Compound, Symmetry, Functional, Directionally averaged hole effective mass (harmonic mean) [m₀], Polycrystalline shear modulus in the Voigt-Reuss-Hill approximation [GPa], Modulus of elasticity (Hill average) [GPa], Elastic constant C11 [GPa], Elastic constant C12 [GPa]
ordered Al0.8Ga0.2Sb, #82, PBEsol, 0.148, 29.20, 74.12, 86.61, 33.84